Sn12YCa3 (P4/mmm) / r2SCAN meta-GGA (remark: metallic, and in good metals electrons carry most of the heat) / K/μ 2.01 / longitudinal acoustic velocity 3.69 km s⁻¹ / v_t 2.02 km s⁻¹ / average speed of sound 2.25 km s⁻¹ / T_D 225 K / minimum lattice thermal conductivity 0.48 W/(m·K)
Ba5OSe4 (I4) / r2SCAN+rVV10 / K/μ 1.73 / longitudinal acoustic velocity 3.69 km s⁻¹ / v_t 2.10 km s⁻¹ / average speed of sound 2.34 km s⁻¹ / T_D 217 K / minimum lattice thermal conductivity 0.42 W/(m·K)
ZrMgBa2Se5 (Cmc2_1) / r2SCAN+rVV10 / K/μ 1.82 / longitudinal acoustic velocity 3.75 km s⁻¹ / v_t 2.11 km s⁻¹ / average speed of sound 2.35 km s⁻¹ / T_D 229 K / minimum lattice thermal conductivity 0.48 W/(m·K)
SnZn3Ag12 (P4/mmm) / r2SCAN meta-GGA (remark: metallic, and in good metals electrons carry most of the heat) / K/μ 3.86 / longitudinal acoustic velocity 3.70 km s⁻¹ / v_t 1.62 km s⁻¹ / average speed of sound 1.83 km s⁻¹ / T_D 212 K / minimum lattice thermal conductivity 0.58 W/(m·K)
RuRhSr2O8 (P1) / r2SCAN meta-GGA / K/μ 2.04 / longitudinal acoustic velocity 4.61 km s⁻¹ / v_t 2.51 km s⁻¹ / average speed of sound 2.80 km s⁻¹ / T_D 342 K / minimum lattice thermal conductivity 0.90 W/(m·K)
Ca6Si2O (P21/c) / r2SCAN meta-GGA / K/μ 1.17 / longitudinal acoustic velocity 5.77 km s⁻¹ / v_t 3.65 km s⁻¹ / average speed of sound 4.01 km s⁻¹ / T_D 409 K / minimum lattice thermal conductivity 0.85 W/(m·K)
Cs2Au2Se3 (C2/c) / r2SCAN+rVV10 / K/μ 2.80 / longitudinal acoustic velocity 1.97 km s⁻¹ / v_t 0.97 km s⁻¹ / average speed of sound 1.09 km s⁻¹ / T_D 101 K / minimum lattice thermal conductivity 0.21 W/(m·K)
VMn5O12 (C2/m) / r2SCAN+U+rVV10 / K/μ 1.51 / longitudinal acoustic velocity 5.70 km s⁻¹ / v_t 3.38 km s⁻¹ / average speed of sound 3.74 km s⁻¹ / T_D 509 K / minimum lattice thermal conductivity 1.4 W/(m·K)
RhLu (Pm-3m) / r2SCAN meta-GGA (remark: metallic, and in good metals electrons carry most of the heat) / K/μ 2.41 / longitudinal acoustic velocity 4.10 km s⁻¹ / v_t 2.12 km s⁻¹ / average speed of sound 2.37 km s⁻¹ / T_D 267 K / minimum lattice thermal conductivity 0.66 W/(m·K)
CuAgGa4 (P4/mmm) / r2SCAN meta-GGA (remark: metallic, and in good metals electrons carry most of the heat) / K/μ 2.85 / longitudinal acoustic velocity 4.00 km s⁻¹ / v_t 1.96 km s⁻¹ / average speed of sound 2.20 km s⁻¹ / T_D 252 K / minimum lattice thermal conductivity 0.65 W/(m·K)
ScY2Sb3 (C2/m) / r2SCAN+rVV10 (remark: metallic, and in good metals electrons carry most of the heat) / K/μ 1.66 / longitudinal acoustic velocity 4.58 km s⁻¹ / v_t 2.65 km s⁻¹ / average speed of sound 2.94 km s⁻¹ / T_D 288 K / minimum lattice thermal conductivity 0.59 W/(m·K)
AlZnLiF6 (P-31c) / r2SCAN meta-GGA / K/μ 1.97 / longitudinal acoustic velocity 5.16 km s⁻¹ / v_t 2.84 km s⁻¹ / average speed of sound 3.16 km s⁻¹ / T_D 429 K / minimum lattice thermal conductivity 1.3 W/(m·K)
AcSeF (P6_3/mmc) / r2SCAN meta-GGA / K/μ 1.82 / longitudinal acoustic velocity 4.19 km s⁻¹ / v_t 2.36 km s⁻¹ / average speed of sound 2.63 km s⁻¹ / T_D 274 K / minimum lattice thermal conductivity 0.61 W/(m·K)
Zn4RuTi5 (P4/mmm) / r2SCAN meta-GGA (remark: metallic, and in good metals electrons carry most of the heat) / K/μ 2.00 / longitudinal acoustic velocity 5.69 km s⁻¹ / v_t 3.12 km s⁻¹ / average speed of sound 3.48 km s⁻¹ / T_D 419 K / minimum lattice thermal conductivity 1.1 W/(m·K)
Ba3Sr2Pd2 (C2/m) / r2SCAN meta-GGA (remark: metallic, and in good metals electrons carry most of the heat) / K/μ 1.97 / longitudinal acoustic velocity 2.40 km s⁻¹ / v_t 1.32 km s⁻¹ / average speed of sound 1.47 km s⁻¹ / T_D 126 K / minimum lattice thermal conductivity 0.23 W/(m·K)
ZnRuNiY2 (Imm2) / r2SCAN meta-GGA (remark: metallic, and in good metals electrons carry most of the heat) / K/μ 2.87 / longitudinal acoustic velocity 4.59 km s⁻¹ / v_t 2.24 km s⁻¹ / average speed of sound 2.52 km s⁻¹ / T_D 280 K / minimum lattice thermal conductivity 0.71 W/(m·K)
Ni2NdAs2 (I4/mmm) / r2SCAN meta-GGA (remark: metallic, and in good metals electrons carry most of the heat) / K/μ 2.07 / longitudinal acoustic velocity 4.82 km s⁻¹ / v_t 2.62 km s⁻¹ / average speed of sound 2.92 km s⁻¹ / T_D 340 K / minimum lattice thermal conductivity 0.86 W/(m·K)
BiAuNb (I4/mmm) / r2SCAN meta-GGA (remark: metallic, and in good metals electrons carry most of the heat) / K/μ 3.16 / longitudinal acoustic velocity 3.12 km s⁻¹ / v_t 1.47 km s⁻¹ / average speed of sound 1.66 km s⁻¹ / T_D 176 K / minimum lattice thermal conductivity 0.43 W/(m·K)
Al2Pd4MgY (R-3m) / r2SCAN meta-GGA (remark: metallic, and in good metals electrons carry most of the heat) / K/μ 2.93 / longitudinal acoustic velocity 4.69 km s⁻¹ / v_t 2.27 km s⁻¹ / average speed of sound 2.55 km s⁻¹ / T_D 297 K / minimum lattice thermal conductivity 0.78 W/(m·K)
AlIn2Sc5 (I4/mmm) / r2SCAN meta-GGA (remark: metallic, and in good metals electrons carry most of the heat) / K/μ 1.89 / longitudinal acoustic velocity 5.13 km s⁻¹ / v_t 2.86 km s⁻¹ / average speed of sound 3.18 km s⁻¹ / T_D 337 K / minimum lattice thermal conductivity 0.76 W/(m·K)
Cd2Pr (P6/mmm) / r2SCAN meta-GGA (remark: metallic, and in good metals electrons carry most of the heat) / K/μ 2.07 / longitudinal acoustic velocity 3.27 km s⁻¹ / v_t 1.77 km s⁻¹ / average speed of sound 1.98 km s⁻¹ / T_D 198 K / minimum lattice thermal conductivity 0.43 W/(m·K)
Ru2Ni2La3P4 (P-3m1) / r2SCAN meta-GGA (remark: metallic, and in good metals electrons carry most of the heat) / K/μ 2.36 / longitudinal acoustic velocity 5.38 km s⁻¹ / v_t 2.80 km s⁻¹ / average speed of sound 3.13 km s⁻¹ / T_D 350 K / minimum lattice thermal conductivity 0.86 W/(m·K)
Co9YSi2 (I4_1/amd) / r2SCAN meta-GGA (remark: metallic, and in good metals electrons carry most of the heat) / K/μ 2.71 / longitudinal acoustic velocity 5.66 km s⁻¹ / v_t 2.81 km s⁻¹ / average speed of sound 3.16 km s⁻¹ / T_D 408 K / minimum lattice thermal conductivity 1.2 W/(m·K)
HfZnAl (P63/mmc) / r2SCAN meta-GGA (remark: metallic, and in good metals electrons carry most of the heat) / K/μ 1.38 / longitudinal acoustic velocity 5.23 km s⁻¹ / v_t 3.18 km s⁻¹ / average speed of sound 3.51 km s⁻¹ / T_D 407 K / minimum lattice thermal conductivity 0.98 W/(m·K)
Y3Ca3N5 (P-1) / r2SCAN meta-GGA / K/μ 1.55 / longitudinal acoustic velocity 6.49 km s⁻¹ / v_t 3.83 km s⁻¹ / average speed of sound 4.24 km s⁻¹ / T_D 492 K / minimum lattice thermal conductivity 1.2 W/(m·K)
Al2Au4ScY (R-3m) / r2SCAN meta-GGA (remark: metallic, and in good metals electrons carry most of the heat) / K/μ 3.67 / longitudinal acoustic velocity 3.66 km s⁻¹ / v_t 1.64 km s⁻¹ / average speed of sound 1.85 km s⁻¹ / T_D 207 K / minimum lattice thermal conductivity 0.55 W/(m·K)
Pd4Sr4O11 (Pm) / r2SCAN meta-GGA / K/μ 2.53 / longitudinal acoustic velocity 5.68 km s⁻¹ / v_t 2.89 km s⁻¹ / average speed of sound 3.24 km s⁻¹ / T_D 410 K / minimum lattice thermal conductivity 1.2 W/(m·K)
Mn8Si (Fmm2) / r2SCAN meta-GGA (remark: metallic, and in good metals electrons carry most of the heat) / K/μ 1.45 / longitudinal acoustic velocity 5.02 km s⁻¹ / v_t 3.01 km s⁻¹ / average speed of sound 3.33 km s⁻¹ / T_D 416 K / minimum lattice thermal conductivity 1.1 W/(m·K)
C14H11N2O11Tb (P-1) / r2SCAN+rVV10 / K/μ 2.04 / longitudinal acoustic velocity 4.48 km s⁻¹ / v_t 2.44 km s⁻¹ / average speed of sound 2.72 km s⁻¹ / T_D 380 K / minimum lattice thermal conductivity 1.1 W/(m·K)
Y2NiAl4Ge2 (I4/mmm) / r2SCAN meta-GGA (remark: metallic, and in good metals electrons carry most of the heat) / K/μ 1.44 / longitudinal acoustic velocity 6.15 km s⁻¹ / v_t 3.69 km s⁻¹ / average speed of sound 4.08 km s⁻¹ / T_D 461 K / minimum lattice thermal conductivity 1.1 W/(m·K)
C16H28N2O5 (P1) / r2SCAN+rVV10 / K/μ 1.97 / longitudinal acoustic velocity 4.14 km s⁻¹ / v_t 2.28 km s⁻¹ / average speed of sound 2.54 km s⁻¹ / T_D 375 K / minimum lattice thermal conductivity 1.2 W/(m·K)
IrPt3O8 (P6_3mc) / r2SCAN meta-GGA / K/μ 2.38 / longitudinal acoustic velocity 4.70 km s⁻¹ / v_t 2.44 km s⁻¹ / average speed of sound 2.73 km s⁻¹ / T_D 356 K / minimum lattice thermal conductivity 1.0 W/(m·K)